SnLi2N2 (10-11) [P-3m1, No. 164], 5.1 Å film by PBE0@PBE => ionization energy 4.80 eV